First-principles data

NaLiS [#129], (0 0 1)-oriented surface by r2SCAN → ionization potential (IP) 3.83 eV
Ta5Ge3 [#140], (2 1 3)-oriented surface by RPBE (remark: on (213)) → DFT-RPBE CO2 dissociation barrier starting from the gas-phase molecule 0.00 eV
TiNbTc2 [Fm-3m], (311) surface by r2SCAN+rVV10 → electron work function 3.86 eV
KCu11(PO4)4 [Cm] by r2SCANh → calculated minimum direct band gap 1.92 eV, density ρ 4.46 g/cm^3, decomposition energy ΔEd (compound minus competing phases) 110 meV/atom
Sc6Pt5Ag [#71], (1 2 1)-oriented surface by r2SCAN → γ_surf 1.37 J/m²
takedaite (Ca3(BO3)2) by r2SCAN → density ρ 3.13 g/cm^3, decomposition energy ΔEd (compound minus competing phases) -52 meV/atom, E_coh 6.39 eV per atom [expt.: density 3.096 g/cm³ (calculated from X-ray cell)]
fcc Cu by PBEsol → mean surface energy of the equilibrium morphology 1.76 J/m², fraction of the Wulff shape covered by the predominant {hkl} family 55 %, Wulff shape flatness 1, elongation of the crystal's equilibrium form 1, Wulff shape sphericity Ψ 0.95, formation energy of a 5 nm nanoparticle 0.158 eV per atom [expt.: mean surface energy 1.78 J/m²]
Ba2CuGe2O7 [#113] by HSE06 → maximum on-site magnetic moment 0.77 Bohr magnetons, spontaneous magnetization 0.00 T, magnetic energy difference ΔE = E_other − EFM (lowest-energy other order) -1 meV per magnetic atom